DFT results

Q: What does r2SCAN+rVV10//rev-vdW-DF2 give for HCOOH* → CHOH* + O* on Ru(10$\bar{1}$5) precovered with 5.9 C$_{2}$H$_{5}$/nm² (supercell area of 1.35 nm²) (remark: the same calculation in rev-vdW-DF2 missed its lab check on clean surfaces' barriers; the layer rearranges into a higher form than its reference, and a lower one may exist; the layer rearranges into a lower form than its reference; the layer has a lower arrangement that the search missed; the search may have missed a lower arrangement of the layer)?
A: The reverse activation barrier from the separately adsorbed products is 1.64 eV.

Task: estimate the RPBE molecular dynamics result for one impact of a neutral 35 eV Ar atom on single-layer WSe$_{2}$ (perpendicular incidence, impact site 0.1 Å from the centre of the largest hollow among the top atoms, path missing one top Se by 1.81 Å and another top Se by 1.94 Å, slab temperature 0 K) (remark: not checked against measurements; one trajectory, not a mean).
Answer: kinetic energy of the transmitted Ar 11.05 eV and share of its energy that the transmitted Ar keeps 31.6 %

Q: What does r2SCAN meta-GGA give for the point defect Pd$_{Zn}$ in ZnO (most stable configuration of each charge state) (remark: not checked against measurements)?
A: The lowest principal value of the elastic dipole (positive if it expands the crystal) (charge 0) is 2.7 eV, the middle principal value of the elastic dipole (positive if it expands the crystal) (charge 0) is 3.4 eV and the highest principal value of the elastic dipole (positive if it expands the crystal) (charge 0) is 8.0 eV.

Q: What does r2SCAN meta-GGA give for Fe$_{i}$ diffusion in Ta$_{2}$AlC (space group P6$_{3}$/mmc, No. 194)?
A: The magnetic moment of Fe (at the transition state) is 2.02 μB, the relaxation volume (at the transition state) is 9.9 Å³, the shortest Fe-Al distance (at the transition state) is 2.25 Å and the shortest Fe-Ta distance (at the transition state) is 2.49 Å.

Q: What does r2SCAN+rVV10 give for tetragonal (P42/nmc) HfO2 with Y on 12.5% of the cation sites, Ge on 6.25% of the cation sites and compensating vacancies on 3.12% of the O sites (stress-free, one quasi-random Hf26Y4Ge2O62 cell) (remark: this method missed its lab check; the tetragonal cell is distorted, and is tetragonal only on average)?
A: The mean static permittivity (at fixed strain) is 30.4, the lowest principal static permittivity (at fixed strain) is 26.2, the middle principal static permittivity (at fixed strain) is 32.2 and the highest principal static permittivity (at fixed strain) is 32.7.

Q: What does r2SCAN meta-GGA give for an In atom (neighbours O at 2.03, 2.06, 2.12 and 2.14 Å; nearest metal Zn at 3.16 Å) in indium zinc oxide (amorphous, 2 In per 1 Zn) (pristine structure from quench run 5) (remark: not checked against measurements; a learned potential made the glass)?
A: The initial-state In 1s binding-energy shift (relative to its element's mean in the defect-free film) is 0.57 eV.

Q: What does PBEsol on HSE06 geometries give for the Si$_{Hf}$-v$_{O}$ associate in o-HfO$_{2}$ (space group Pca2$_{1}$, No. 29) (charge -1, spin 1/2, on the O site with 3 Hf at a mean 2.10 Å, about C1 symmetry, nucleus: O with 3 Hf at 2.05 to 2.11 Å, 3.01 Å from the atom with the most spin) (remark: the electron may be partly the host's own)?
A: The isotropic ¹⁷O hyperfine coupling a is -9.04 MHz, the axial ¹⁷O hyperfine coupling b (A∥ = a + 2b) is -1.33 MHz, the quadrupole coupling eQVzz/h of ¹⁷O is 1.45 MHz and the net spin on the atom (in its Voronoi cell) is 0.021 electrons.

Task: estimate the HISS result for V_O with added H near the a-Al$_{2}$O$_{3}$/a-SiO$_{2}$ interface (1.2 Å into the a-Al$_{2}$O$_{3}$ from interface 2) (remark: one site in one model; a lower structure may be missing; not checked against measurements).
Answer: binding energy (positive if bound) relative to a free H atom (Fermi level at mid-gap of amorphous Al2O3) 2.51 eV

Q: What does DD-r2SCAN give for the La$_{Zr}$-v$_{O}$ associate in HfZrO$_{4}$ (space group Pc, No. 7) (O position, neighbour shell 1 Hf + 2 Zr averaging 2.11 Å, spin moment 1 μB at q = +2, 0 μB at q = +1) (remark: the host also self-traps holes; from an extrapolated curve; such barriers missed their lab check, and real ones can be far lower)?
A: The classical capture barrier from the configuration-coordinate curves (hole capture at charge +1) is 0.03 eV and the Marcus capture barrier (hole capture at charge +1) is 0.05 eV.

Q: What does HSE06 on r2SCAN geometries give for an H atom (neighbours In at 1.95 Å (which has 5 O), In at 1.99 Å (5 O); nearest O at 2.78 and 2.80 Å) at an O vacancy holding two H (charge +2; as one H on metal and a hydroxyl; the missing O was bonded to 2 In and 2 Zn; nearest metals In at 2.1 Å, In at 2.2 Å, Zn at 2.6 Å, Zn at 3.1 Å and Zn at 3.2 Å) in amorphous In-Ga-Zn oxide (In:Ga:Zn = 2:1:3) (remark: such values missed their lab check, which had only other elements; a learned potential made the glass; the sign means little, as η is near 1)?
A: The quadrupole coupling C_Q of ²H is -0.029 MHz and the field-gradient asymmetry η is 0.89.

Q: What does r2SCAN+rVV10//rev-vdW-DF2 give for the reaction WCl5(g) + 5/2 chd(g) → W(s) + 5/2 C6H6(g) + 5 HCl(g) (chd: 1,3-cyclohexadiene) (remark: this method missed its lab check, putting depositions too far uphill)?
A: The electronic reaction energy is 0.44 eV, the reaction free energy with each gas at 1 bar (200 °C) is -2.41 eV, the reaction free energy with each gas at 1 bar (300 °C) is -2.89 eV and the reaction free energy with each gas at 1 bar (400 °C) is -3.39 eV.

Q: What does PBEsol at r2SCAN's lattice give for the N$_{C}$-v$_{C}$ associate in cubic diamond (C) (charge state -2, approximately C_3v symmetry)?
A: The mean distance from N to 3 C neighbours (for the defect's N) is 1.469 Å.

Task: estimate the DFT (PBEsol) result for the point defect Re$_{Si}$ in 4H-SiC (space group P6$_{3}$mc, No. 186) (4H, Si(h) site, charge state +1, 2 unpaired electrons) (remark: from a small supercell, whose images affect the defect strongly).
Answer: on-site force constant of Re (softest direction) 28.3 eV/Å², on-site force constant of Re (intermediate direction) 28.3 eV/Å² and on-site force constant of Re (stiffest direction) 28.6 eV/Å²

Q: What does HSE06 ΔSCF on r2SCAN geometries give for an In atom (with a share of the trapped electrons; neighbours O at 2.17, 2.19, 2.24 and 2.30 Å; nearest metal In at 2.86 Å; 5.88 Å from the defect) at interstitial H (charge -1; as a hydroxyl; nearest metals In at 2.6 Å, In at 2.6 Å, In at 2.8 Å, In at 2.9 Å and In at 3.3 Å) in indium gallium oxide (amorphous, 2 In per 1 Ga) (remark: not checked against measurements; a learned potential made the glass; metals trap two of the electrons, and in HSE06 such forms are almost never as stable as charge +1; without the cell's charged background, about 0.2 eV higher per unit of positive charge)?
A: The core-level In 3d binding-energy shift (relative to its element's mean in the defect-free film) is -0.43 eV.

Q: What does optB88-vdW//rev-vdW-DF2 give for 1,3-CHD(ads) on Pt(111) (chd: 1,3-cyclohexadiene) (remark: the same calculation in rev-vdW-DF2 missed its lab check on binding energies)?
A: The harmonic free energy of adsorption at 10 Pa (200 °C) is -0.89 eV, the harmonic free energy of adsorption at 10 Pa (300 °C) is -0.59 eV and the harmonic free energy of adsorption at 10 Pa (400 °C) is -0.30 eV.

Task: estimate the rev-vdW-DF2 result for the OC(O)CHCO adsorbate on Rh(100).
Answer: net Bader charge on the adsorbate -1.20 e, work function change on adsorption (one adsorbate per 1.16 nm²) -0.03 eV and highest harmonic wavenumber of the adsorbate 3081 cm-1